When the etch step *Ga + *AsH2 + HF(g) → *Ga-F + AsH3(g) (HF turning AsH2 into AsH3; once the site has reacted with 2 HF) on bare GaAs(110) slab (simulation cell of 1.35 nm²) is calculated with r2SCAN+rVV10, the Ga-F distance at the transition state (a bond that the reaction forms) is 1.90 Å, the As-H distance at the transition state (a bond that the reaction forms) is 1.64 Å, the F-H distance at the transition state (a bond that the reaction breaks) is 1.28 Å, the As-Ga distance at the transition state (a bond that the reaction breaks) is 2.46 Å and the lower bound on the transition state's imaginary frequency is 428 cm-1.

When the elementary step cyclo[CCH(O)CH2CH2CHCHCH2CH2]* + O* -> cyclo[CCH(O)CH2CH2CCHCH2CH2]* + OH* on the Rh(100) surface is calculated with harmonic transition-state theory on r2SCAN+rVV10//rev-vdW-DF2 (remark: the same calculation in rev-vdW-DF2 missed its lab check on barriers), the log10 of the forward rate constant in s⁻¹ (200 °C, per site at unit coverages) is 1.6, the log10 of the forward rate constant in s⁻¹ (300 °C, per site at unit coverages) is 3.6, the log10 of the forward rate constant in s⁻¹ (400 °C, per site at unit coverages) is 5.0 and the log10 of the backward rate constant in s⁻¹ (300 °C, per site at unit coverages) is 0.8.

When SiH3SiH2 adsorbed at Co/Si-terminated CoSi(100) with 0.6 nm⁻² of pre-adsorbed iPr-dad (1.56 nm² cell, iPr-dad: 1,4-diisopropyl-1,4-diazabutadiene) is calculated with rev-vdW-DF2 (remark: this method missed its lab check on clean surfaces), the formation energy (against SiH4(g) and H2(g)) is -2.63 eV.

We ran r2SCAN meta-GGA on oxygen at the antimony position in Al8SbAs7 [No. 216] (alloy with an ordered atomic arrangement) (remark: this charge state isn't settled) and found that its Bader charge of the O atom (defect charge +1) is -1.78 e and its Bader charge of the O atom (defect charge -1) is -1.82 e.

When a bilayer of GaSe-type In2SSe (S-In-In-Se from the bottom) on InSe midway between AbbA BaaB and AbbA CbbC stacking (sites lettered from the bottom, anions in capitals, strained to a common lattice) is calculated with DFT-LDA (remark: not checked against measurements), the energy relative to AbbA BaaB stacking is 18.42 meV per unit cell, the interlayer spacing between the facing atomic planes is 2.990 Å and the electrostatic potential step (vacuum above minus below) is 149.3 mV.

We ran r2SCAN meta-GGA on an In atom (bonded to 5 O; to 6 O without the defect; 2.69 Å from the defect) at an O vacancy (charge +2; the missing O was bonded to 3 In; nearest metals In at 2.3 Å, In at 2.7 Å, In at 2.8 Å, Zn at 2.9 Å and Zn at 3.0 Å) in amorphous indium zinc oxide with an atomic In:Zn ratio of 2:1 (remark: such values missed their lab check, which had only other elements; a learned potential made the glass; includes a lasting rearrangement of the glass) and found that its quadrupole coupling C_Q of ¹¹⁵In is 274 MHz and its field-gradient asymmetry η is 0.66.

When bismuth at the arsenic position in In3AlAs4 [No. 215] (alloy with an ordered atomic arrangement) is calculated with r2SCAN+rVV10, the Bader charge of the Bi atom (defect charge 0) is -0.79 e.

We ran RPBE on interstitial Cl in Fe [Im-3m] (ferromagnetic, most stable site, Cl next to 6 Fe, Cl taken from Cl2 gas) (remark: not checked against measurements; the small cell strains the interstitial, raising its energy) and found that its solution energy (without zero-point energy) is 4.77 eV and its solution energy (with zero-point energy) is 4.82 eV.

When an O atom (bonded to 3 In and 1 Ga; 3.71 Å from the defect) at an O vacancy holding one H (charge -1; as H on metal; the missing O was bonded to 1 In, 2 Ga and 1 Zn; nearest metals Ga at 1.8 Å, In at 1.9 Å, Ga at 2.3 Å, Zn at 2.3 Å and Ga at 3.5 Å) in amorphous phase of In-Ga-Zn-O with 3:2:1 cation stoichiometry is calculated with LAK on r2SCAN geometries (remark: such values missed their lab check; a learned potential made the glass; metals trap two of the electrons, and in HSE06 such forms are almost never as stable as charge +1; the sign means little, as η is near 1), the quadrupole coupling C_Q of ¹⁷O is 1.42 MHz.

We ran r2SCAN meta-GGA on a Zn atom (bonded to 5 O; to 4 O without the defect; 3.85 Å from the defect) at an O vacancy (charge +2; the missing O was bonded to 1 In and 3 Zn; nearest metals Zn at 1.6 Å, Zn at 2.2 Å, Zn at 2.2 Å, In at 3.2 Å and In at 3.3 Å) in amorphous In-Zn oxide (In:Zn = 1:2) (remark: not checked against measurements; a learned potential made the glass; includes a lasting rearrangement of the glass; without the cell's charged background, about 0.2 eV higher per unit of positive charge; with the core hole its sign may differ) and found that its initial-state Zn 1s binding-energy shift (relative to its element's mean in the defect-free film) is -0.18 eV and its initial-state Zn 1s binding-energy shift (relative to the same atom without the defect) is 0.09 eV.

When an O atom (bonded to 3 Ga; 2.79 Å from the defect) at interstitial H (charge -1; as H on metal; nearest metals Ga at 1.5 Å, Zn at 2.2 Å, Ga at 2.7 Å, Ga at 3.2 Å and Zn at 3.7 Å) in amorphous gallium zinc oxide with an atomic Ga:Zn ratio of 2:1 is calculated with r2SCAN meta-GGA (remark: not checked against measurements; a learned potential made the glass; usually not the lowest form at this charge; without the cell's charged background, about 0.2 eV higher per unit of positive charge; with the core hole its sign may differ), the initial-state O 1s binding-energy shift (relative to its element's mean in the defect-free film) is 0.05 eV and the initial-state O 1s binding-energy shift (relative to the same atom without the defect) is -0.29 eV.

We ran r2SCAN with HSE06 band edges on palladium at an interstitial site in YAG (Y3Al5O12) (remark: a lower state may be missing; less sure for a partly filled d or f shell; the host's gap may be too narrow) and found that its transition level above valence band (+2/+1) is 2.67 eV, its transition level below conduction band (+2/+1) is 3.58 eV, its transition level above valence band (+1/0) is 3.37 eV and its transition level below conduction band (+1/0) is 2.88 eV.

When (V_O + H) near the interface of amorphous SiO2 with overlying monoclinic HfO2(001) (2.0 Å into the a-SiO2 from interface 1) is calculated with HSE06 hybrid DFT (remark: one site in one model; the passivant doesn't stay bonded at the defect; includes a wider rearrangement of the stack; not checked against measurements), the binding energy (positive if bound) relative to a free H atom (charge +2 before and after) is 0.49 eV and the binding energy (positive if bound) relative to a free H atom (Fermi level at the VBM of monoclinic HfO2) is 5.41 eV.

We ran rev-vdW-DF2//r2SCAN+rVV10 on the reaction 1/2 N2(g) → N(surface) on clean Ag(111) surface after uptake of 4.6 N atoms/nm² (surface area of 0.86 nm² per cell) (remark: r2SCAN+rVV10 missed its lab check; a rebuilt layer, which a real surface needn't reach) and found that its mean reaction energy (from zero up to this coverage) is 2.65 eV and its mean reaction energy (from 3.5 per nm² up to this coverage) is 2.43 eV.

When the aqueous cleavage of the Ge-Ge bond of GeH2(GeH3)-GeH3 (a cluster model of germanium) by F⁻ (4 further explicit waters, etchant at 1 mol/L, direct path with no adduct) is calculated with ωB97M-V/SMD//B3LYP-D4 (remark: this method missed its lab check; ωB97M-V's barriers for Ge and SiGe are far above those from measured etch rates), the Gibbs energy barrier at 25 °C (largest rise from the reactants or any minimum reached first) is 153.9 kJ/mol, the log10 of the Eyring rate per bond in s⁻¹ (25 °C, 1 mol/L of etchant) is -14.2 and the log10 of the second-order Eyring rate constant per bond in L mol⁻¹ s⁻¹ (25 °C, dilute limit) is -14.2.

When a Cl atom (in Cl3Ti; bonded to Ti; Cl-Ti 2.19 Å) of the adsorbed product of the step TiCl4 → TiCl3* + Cl* on bare Ge(100), with buckled dimers (p(2×2)) (coverage 0.78 per nm²) is calculated with r2SCAN+rVV10 (remark: the product may have lower forms), the height above the adsorbate-free surface's top heavy atom is 1.2 Å.